Computed values

AuZn4Zr (P6/mmm, no. 191) was studied in HSE06, where its C33 equals 167.4 GPa, its C44 equals 26.53 GPa, its Voigt-Reuss-Hill Poisson ratio ν_VRH equals 0.325, its v_L (polycrystal) equals 4.171 km/s, its transverse acoustic velocity v_T in polycrystalline form equals 2.125 km/s and its Debye temperature from elastic wave velocities equals 279.5 K.